Simulation summary

formula  space group  system  theory  result
ZrTiCo₂Sb₂  No. 115  -  LDA  Debye temperature from elastic wave velocities 413.0 K
hP12-WB₂  No. 194  (101̄0) in-plane biaxial strain of -2.4%, no out-of-plane cell relaxation  LDA  DOS within ~0.4 eV of EF 0.239 states/eV per atom; strain energy Es 30.59 meV per atom; avg. in-plane stress (+ = tension) -24.41 GPa